Calculated properties

ZrTaO4 in P21/c, (001) surface, 5.3 Å film
functional: r2SCAN
mean distance to the nearest neighbour: 1.935 Å
distance between the film's outermost nuclei: 4.476 Å
shortest distance between two atoms: 1.867 Å